rVV10 predicts that WMo3S6Te2 (P3m1) (+2.4% biaxial strain in the (0001) plane) has a volume of 21.2 Å³/atom.